At the rev-vdW-DF2 level, the band of the Si-O stretch of O bonded to Hf and Si (mixed with the Hf-O stretch of O bonded to Hf and Si; one mode per cell) at the reacting site before the step O-Hf(OMe)3* + H2S → O-Hf(OMe)2(SH)* + MeOH (earlier: Hf(OMe)4 monomer binds at O-H and loses OMe as MeOH) on Q³ α-cristobalite SiO₂(101) surface (4.9 SiOH nm⁻²) (supercell cross-section 1.6 nm²) (remark: such values missed their lab check in r2SCAN+rVV10) shows a band position (harmonic approximation) of 1009 cm^-1.
According to r²SCAN, a carbon dopant on an oxygen site (C_O) in orthorhombic hafnium oxide (No. 29) (charge +1, at a 4-fold site of O, C1 symmetry, local vibrational mode: the only one, mainly a stretch of O-C) (remark: its lab check passed, but had no case like this) has a harmonic wavenumber ν̃ of 909 cm^-1, a harmonic LVM frequency (defect carbon as ¹³C instead of ¹²C) of 887 cm^-1 and an ω_harm (¹⁶O→¹⁸O, one O at 1.46 Å from defect C) of 892 cm^-1.
At the PBEsol level, the band of the C-C stretch of CH bonded to two C and Ru (mixed with the bend of CH bonded to two C and Ru; the highest in wavenumber of 4 such; 4 modes per cell) at the reacting site after the step RuCp2 → C10H9Ru* + H* (RuCp2 dissociates at a C-H bond of a ring) on bare Ru(0001) (1.0 nm² cell) (remark: such values missed their lab check in r2SCAN+rVV10; the product may have lower forms) shows an intensity-weighted band centre (harmonic) of 1357 cm^-1.
At the rev-vdW-DF2 level, the band of the O-H stretch of hydrogen-bonded OH bonded to Si (one mode per cell) at the reacting site after the step O-SiH2(NEt2)* + H2O → O-SiH2(OH)* + HNEt2 (earlier: SiH2(NEt2)2 binds at O-H and loses NEt2 as HNEt2) on a-InGaZnO₄ surface at a coverage of 6.9 OH/nm² (supercell cross-section 1.2 nm²) (remark: such values missed their lab check in r2SCAN+rVV10; one small patch, and a learned potential made the glass; the product may have lower forms) shows a band position (harmonic approximation) of 2950 cm^-1.
According to rev-vdW-DF2, the band of the antisymmetric deformation of CH3 bonded to three Mo (the higher in wavenumber of 2 such; one mode per cell) at the reacting site after the step InMe3 → InMe2* + Me* on clean Mo(110) surface (supercell cross-section 1.1 nm²) (remark: such values missed their lab check in r2SCAN+rVV10; the product may have lower forms) has a band position (harmonic approximation) of 1291 cm^-1.
At the PBEsol at r2SCAN's lattice level, the nitrogen-gallium pair (N_O–Ga_Zn) in wurtzite zinc oxide (No. 186) (charge 0, Cs symmetry, local vibrational mode: the 3rd highest of 4, mainly a stretch of Zn-N) (remark: its lab check passed, but had no case like this; may lie within the host's longitudinal optical band) shows a harmonic wavenumber ν̃ of 584 cm^-1.
According to r2SCAN+rVV10, a gain peak (mostly the N-H stretch of hydrogen-bonded NH2 bonded to Hf and Si) in the infrared difference spectrum (after less before, reacting groups only, field normal to the surface, 20 cm-1 line width) of the step N-H* + HfCl4 → N-HfCl3* + HCl on β-Si₃N₄(0001) surface terminated with 6.0 NH₂ and 6.0 NH per nm² (supercell cross-section 1.5 nm²) (remark: such values missed their lab check in r2SCAN+rVV10; the product may have lower forms) has a band position (harmonic approximation) of 3320 cm^-1.
According to r²SCAN, the phosphorus-germanium pair (P_N–Ge_Ga) in wurtzite gallium nitride (charge +1, Cs symmetry, local vibrational mode: the 3rd highest of 3, in a phonon gap) (remark: its lab check passed, but had no case like this) has a harmonic wavenumber ν̃ of 466 cm^-1.
According to r2SCAN+rVV10, the band of the wag of SiH2 bonded to two Ge (one mode per cell) at the reacting site before the step SiH2* → Si* + H2(g) (bridging the two atoms of one dimer (Ge and Ge)) on otherwise H-covered Si(001) (2 × 1), top layer Ge (supercell cross-section 2.4 nm²) has a band position (harmonic approximation) of 605 cm^-1 and a harmonic frequency with H replaced by D of 449 cm^-1.
At the rev-vdW-DF2 level, the band of the C-H stretch of CH bonded to two C and Ru (the higher in wavenumber of 2 such; 8 modes per cell) at the reacting site after the step RuCp2 → C10H9Ru* + H* (RuCp2 dissociates at a C-H bond of a ring) on Ir(111) with 0.25 ML of O in fcc hollows, (2×2) (supercell cross-section 1.0 nm²) (remark: such values missed their lab check in r2SCAN+rVV10; the product may have lower forms) shows an intensity-weighted band centre (harmonic) of 3142 cm^-1.
According to RPBE at r2SCAN's lattice, the hydrogen-magnesium pair (Hᵢ–Mg_Al) in w-aluminum nitride (charge 0, Cs symmetry, local vibrational mode: the 3rd highest of 3, a bend or wag of H across its bond to N) has a harmonic wavenumber ν̃ of 983 cm^-1.
According to RPBE at r2SCAN's lattice, Cl on C's site next to Mg on Si's site in 4H-SiC (P63mc) (4H polytype, charge +1, Cs symmetry, local vibrational mode: the only one, mostly of atoms other than the defect's Mg) (remark: the structure may be metastable in r2SCAN; may lie within the host's longitudinal optical band) has a harmonic wavenumber ν̃ of 959 cm^-1.